Calculated properties

## ZrNb₃C₄ (R-3m, #166)
PBEsol results
net magnetic moment: 0.00 μB per atom

## MnSn₂O₆ (P4₂/mnm, #136)
HSE06 results
net magnetic moment: 0.33 μB per atom

## Mn₄Fe₃Al (P4mm, #99)
r2SCAN results
net magnetic moment: 0.00 μB per atom

## Ga8BiSb7 (F-43m)
r2SCAN+rVV10 results
net magnetic moment: 0.00 μB per atom

## Ti4Rh3 (R-3)
r2SCAN results
net magnetic moment: 0.00 μB per atom

## Zn5Se4S (I-4m2)
r2SCAN results
net magnetic moment: 0.00 μB per atom

## PbI₂ (P-3m1, #164)
HSE06+D3 results
net magnetic moment: 0.00 μB per atom

## Zr₆CN₂ (C2/m, #12)
r2SCAN results
net magnetic moment: 0.00 μB per atom

## Cs₂AgNbS₄ (Fddd, #70)
r2SCAN+rVV10 results
net magnetic moment: 0.00 μB per atom

## CsZnF₄ (P4/mmm, #123)
r2SCAN results
net magnetic moment: 0.00 μB per atom

## SrMg₂₄Zn₃Ni₄O₃₂ (I4/mmm, #139)
r2SCAN+U results
net magnetic moment: 0.00 μB per atom

## Hf₄GaC₃ (P6₃/mmc, #194)
r2SCAN results
net magnetic moment: 0.00 μB per atom